Calculated properties

With PBEsol+SOC, we obtain for TaVRu2 (P4/mmm) (on the lattice of ZrVRu2) a net spin moment of 0.37 μB/atom.
Calculations on tetragonal Sn2GaAuBa (I4mm) with HISS yield a volume per atom of 25.9 Å³ per atom.
With r2SCAN, we obtain for LaRhSn3 (I4mm) an intrinsic resistivity at 300 K of 29.4 μΩ-cm.
Calculations on hexagonal Al4SiC4 (+2% uniaxial deformation along [1-100]) with PBE0 yield a frequency of the lowest Γ-point optical mode (negative values denote imaginary frequencies) of 84.84 1/cm.
Calculations on monoclinic BiSc4Te4 (C2/m) with HSE06 yield an E_f of -1.31 eV per atom.
With PET-OMAD-S (machine-learned potential), we obtain for monoclinic SnTi2Ca2SiO10 (C2) (under biaxial strain of +0.75% in the (010) plane) a volume per atom of 12.4 Å³ per atom.
With HSE06, we obtain for orthorhombic SnSr2O4 (Cmce) (under 10 GPa pressure) a lattice parameter a of 5.564 Å, a b-axis length of 12.24 Å, a c of 5.679 Å, a calculated density of 6.145 g/cm3, an average distance from each atom to its closest neighbor of 2.103 Å and a shortest O–neighbor distance in the first coordination shell of 2.000 Å.
With PET-OMAD-S (machine-learned potential), we obtain for tetragonal AlAg2BSe4 (I-4) (remark: without LO-TO splitting) an ω_max(Γ) of 536 1/cm.
Calculations on triclinic Pb3ZrSr4O12 (P-1) with PBEsol yield an ε_s of 25.3.
With PBEsol, we obtain for YNi2Ga4 (I4/mmm) a frequency of the lowest Γ-point optical mode (negative values denote imaginary frequencies) of 36.20 1/cm, a phonon-limited resistivity along the c axis at room temperature of 74.03 μΩ-cm, an e-ph coupling constant of 0.559 and a conduction-electron mean free path at room temperature of 3.360 nm.
Calculations on tetragonal InAu2Y3 (P4/mmm) (under biaxial strain of +2% in the (100) plane) with PET-OMat-S (machine-learned potential) yield a frequency of the lowest Γ-point optical mode (negative values denote imaginary frequencies) of 41.32 1/cm.
Calculations on rhombohedral Zn2HgMg2Se5 (R3m) with PBEsol yield a K_0 of 54 GPa.
Calculations on cubic CdPtNbLi (F-43m) with LC-ωPBE yield a volume per atom of 15.3 Å³ per atom.
With MS1, we obtain for Ti2Tl (I4/mmm) an E_f of -0.11 eV per atom.
Experimentally, unstrained C (graphite, P63/mmc) has a density of 2.25 g/cm³ (fibre). Calculations on rhombohedral C (R-3m) (+3.6% uniaxial deformation along [0001]) with r2SCAN+rVV10 yield a lattice parameter a of 2.456 Å, a c of 21.24 Å, a calculated density of 2.158 g/cm3, an average distance from each atom to its closest neighbor of 1.418 Å, a shortest C–neighbor distance in the first coordination shell of 1.418 Å and a longest C–X distance (X = first-shell neighbor) of 1.418 Å.
Calculations on monoclinic Al2RhRu2Nb (P2/m) with PBEsol yield a volume per atom of 14.0 Å³ per atom.